| formula | system | theory | remark | Cu/W work of adhesion, Cu lower and W upper [J/m^2] |
|---|---|---|---|---|
| the fcc Cu(111) / bcc W(110) junction | listed from the bottom up, matched at 10:8 surface cells, strained by up to 1.2%, each crystal's close-packed rows turned from the last one's by 6° | RPBE | the same calculation in r2SCAN missed its lab check; an idealized interface | 3.07 |